InAl3As4 (space group P-43m), Be on Al's site, an ordered alloy by DFT (r2SCAN) => Bader charge of the Be atom (defect charge -1) 1.58 e